Calculated properties

crystal, symmetry, case, method, remark, result
wurtzite AlN with Mg on 8.33% of the cation sites and Sn on 8.33% of the cation sites, -, "stress-free, one quasi-random Al40Mg4Sn4N48 cell, single domain", LDA, not checked against measurements, elastic constant C11 358 GPa; elastic constant C12 136 GPa; elastic constant C13 110 GPa; elastic constant C33 327 GPa; elastic constant C44 103 GPa
PdSi (palladium monosilicide), Pnma, 0.2 at.% excess Pd, RPBE + dilute-defect thermodynamics, the same calculation in r2SCAN missed its lab check on diffusion in compounds, "effective activation energy at 300 °C of diffusion by the Si vacancy, formation plus migration (along a) 1.02 eV; effective activation energy at 300 °C of diffusion by the Pd interstitial, formation plus migration (along a) 2.57 eV"
Si(nPr)(OMe)3 adsorbed on amorphous SiO2 with 4.1 F per nm², -, "coverage 0.69 per nm², intact", RPBE-D3//r2SCAN+rVV10, "not checked against measurements; one small patch, and a learned potential made the glass; the surface is metastable, as it has a lower form", adsorption energy (negative if bound) -0.68 eV
transformation of Si(OH)3(OGa(OH)2(H2O)) into Si(OH)3(OP(O)(OH)2) by aqueous H3PO4 with release of Ga(OH)3(H2O), -, "undissociated molecules at 1 mol/L in pure water, no explicit solvent", ωB97M-V/SMD//B3LYP-D4, checked against only a few measurements, Gibbs energy of reaction at 25 °C 17.7 kJ/mol; electronic energy of reaction 25.1 kJ/mol
the reaction SiH2Cl* → SiHCl* + H* on W(110), -, -, rev-vdW-DF2, not checked against measurements, reaction energy (each species adsorbed separately) -0.40 eV
gas-phase reaction Ru(EtCp)2 + NH3 → Ru(EtCp)(NH2) + EtCpH, -, -, transition-state theory on CCSD(T)//PBE0-D3(BJ), not checked against measurements; the saddle lies below the separated products; the barrier from the reactants' complex may be much higher, log10 of the rate per molecule in s⁻¹ under 100 Pa of the co-reactant (200 °C) -23.8; log10 of the rate per molecule in s⁻¹ under 100 Pa of the co-reactant (300 °C) -18.6; log10 of the rate per molecule in s⁻¹ under 100 Pa of the co-reactant (400 °C) -15.4
surface reaction between Al(CH3)3* and MoO2Br2* giving Al(CH3)3Br* and MoO2Br* on molybdenum (111), -, -, rev-vdW-DF2, this method puts whole depositions too far uphill, reaction energy (each species adsorbed separately) 1.47 eV
bare Al(111) surface, -, "reaction SiMe3* → SiMe2* + Me* (further dissociation; following SiMe3(NMe2) → SiMe3* + NMe2*; the grafted Si is bonded to one Al of the surface), 1.10 nm² cell", rev-vdW-DF2//r2SCAN+rVV10, not checked against measurements, activation barrier (from the start of the path) 1.16 eV; reverse barrier 1.01 eV
bilayer van der Waals heterostructure of SnS2 on GaSe in the antiparallel AbbA AcB configuration, -, "sites lettered from the bottom, anions in capitals, strained to a common lattice", r2SCAN+rVV10, not checked against measurements, energy relative to AbbA BaC stacking 71.50 meV per unit cell; interlayer spacing between the facing atomic planes 3.866 Å; electrostatic potential step (vacuum above minus below) -8.2 mV
H/Si(001)-(2×1) surface, -, "reaction SnCl2(g) + H* → SnHCl2* (insertion in a surface bond) at a surface Si atom, 2.36 nm² cell", r2SCAN+rVV10, not checked against measurements, activation barrier (from the adsorbed state) 1.49 eV; transition-state energy (relative to the separated reactants) 0.86 eV; reverse barrier 1.36 eV; overall barrier (largest rise from any state to a later one) 1.49 eV
bare Cu(111), -, "(diisopropylamino)silane adsorbed on a full inhibitor layer of butanethiol (bound by BuSH → C4H9S* + ½ H2; 6.1 per nm²), less one molecule per cell,, 1.48 nm² cell, gas at 10 Pa", transition-state theory on r2SCAN+rVV10, not checked against measurements; with estimated vibrations, "log10 of the equilibrium fractional coverage by the intact molecule, ignoring reactions (250 °C) -9.3"
the gas-phase reaction ZnH(tBu) → ZnH2 + Me2C=CH2, -, -, r2SCAN-D4//PBE0-D3(BJ), not checked against measurements, reaction enthalpy at 298 K 73.1 kJ/mol
gas-phase dissociative electron attachment e⁻ + TiCp2Me → TiCp2 + CH3⁻, -, -, r2SCAN-D4//ωB97X-D3(BJ), not checked against measurements, thermochemical threshold energy at 0 K 2.19 eV
gas-phase reaction YCl3(PH3) → YCl3 + PH3, -, -, a collision-limit estimate on PBE0-D3(BJ), not checked against measurements, log10 of an upper bound on the high-pressure rate constant in s⁻¹ (200 °C) 7.4; log10 of an upper bound on the high-pressure rate constant in s⁻¹ (300 °C) 9.1; log10 of an upper bound on the high-pressure rate constant in s⁻¹ (400 °C) 10.2
CH2C(O)O + O → CHC(O)O + OH reaction with all species adsorbed on Ir(211), -, -, RPBE//rev-vdW-DF2, not checked against measurements, reaction energy (each species adsorbed separately) 0.26 eV
Ga–O bond cleavage in GaF2(H2O)-OGa(OH)2(H2O) (a cluster model of Ga2O3) by F⁻ in aqueous solution, -, "3 further explicit waters, etchant at 1 mol/L, a path on which the metal first binds the new group", PBE0-D3(BJ)/SMD//B3LYP-D4, "this method missed its lab check; the metal has fewer neighbors than in many solids, so may react far more easily than its film; the metal may hold too few waters; ωB97M-V's barriers on metals are below measured ones; forms with a further bridge, which can be much lower, were left out", "Gibbs energy barrier at 25 °C (largest rise from the reactants or any minimum reached first) 26.7 kJ/mol; log10 of the Eyring rate per bond in s⁻¹ (25 °C, 1 mol/L of etchant) 8.1"
the gas-phase dissociative ionization e⁻ + Ga(NHMe)3 → Ga(NHMe)2⁺ + NHMe + 2 e⁻, -, -, r2SCAN-D4//ωB97X-D3(BJ), not checked against measurements, thermochemical threshold energy at 0 K 9.65 eV
third transition state in the aqueous cleavage of the Si-O bond of Si(OSiH3)(OH)2-OSiH3 (a cluster model of SiO2) by water (helped by H3PO4), -, "3 further explicit waters, etchant at 1 mol/L, associative path; at this point: Si-O breaks and H transfer", B3LYP-D4/C-PCM, -, Si-O distance (bond to the leaving group) 1.909 Å; magnitude of the imaginary frequency 585 cm-1
amorphous Si3N4 surface with 4.3 NH2 and 4.3 NH groups per nm² after MoOF4 reacts with N-H* to form N-MoOF3* and release HF, -, "reaction MoOF3* + H2 → MoHF3(OH)*, 1.16 nm² cell, gas at 10 Pa", transition-state theory on optB88-vdW//r2SCAN+rVV10, not checked against measurements; its edge-sharing tetrahedra may be unusually reactive; one patch of a glass that a learned potential made; the slab has a lower form; with estimated vibrations, log10 of the rate constant of the reaction from the adsorbed state in s⁻¹ (250 °C) -10.1
rutile TiO2 with 2 Ga for Ti and 1 O vacancy in 8 formula units, -, "lowest arrangement found, stress-free, space group P1, the ideal rutile cell's axes a ≤ b, single domain at 0 K and fixed strain", PBEsol, "the same calculation in r2SCAN+rVV10 missed its lab check; functionals disagree on whether it's polar; the cell is polar, so this may be a frozen ferroelectric's response; undoped rutile TiO2 comes out much too soft", lowest principal static permittivity 55.9; middle principal static permittivity 93.5; highest principal static permittivity 133
gaseous silicon tetrabromide (SiBr4), -, "Br atom (bonded to Si; one of 4 alike), isolated molecule", r2SCAN on r2SCAN+rVV10 geometries, -, "Bader charge of Br (ground state) -0.65 e; Bader charge of Br (with the core hole, counting its charge) 0.08 e"
polar orthorhombic (Pca21) Hf0.5Zr0.5O2 with Lu on 3.12% of the cation sites and Ta on 3.12% of the cation sites, -, "stress-free, one quasi-random Hf15Zr15LuTaO64 cell", PBEsol, not checked against measurements, lattice constant a 5.243 Å; lattice constant b 5.035 Å; lattice constant c 5.058 Å
gaseous AlOCl2⁺, -, "singlet, rearranged, cation of: dichlorooxoaluminium", ωB97X-D3(BJ), -, Al-O distance 1.712 Å; shortest Al-Cl distance 1.996 Å
polar orthorhombic (Pca21) Hf0.5Zr0.5O2 with Ge on 6.25% of the cation sites, -, "(111) film at +2% biaxial strain, one quasi-random Hf15Zr15Ge2O64 cell, uniform polarization reversal with oxygen crossing the cation planes, through Pbcm", PBEsol, not checked against measurements, "switching barrier 191.3 meV per formula unit; energy of the reversed state relative to the start, with the dopants left in place 7.6 meV per formula unit; spontaneous polarization (half the charge switched along c) 81.7 μC/cm²"